Simulation summary

Formula, Case, Theory, Slab HOMO energy vs. vacuum before the reaction step [eV], LUMO level of the slab before the etch step (E_vac = 0) [eV], Outward dipole moment of the cell at the TS relative to the unreacted surface [e Å]
α-cristobalite SiO2(101) at a single-silanol coverage of 4.9 groups/nm², "etch step (*O)3SiF + HF(g) → (*O)2SiF2 + *OH (HF breaking the Si-O back bond; biaxially strained by -4%), computational cell spanning 1.50 nm² in the surface plane", r2SCAN+rVV10, -8.29, -1.46, -0.09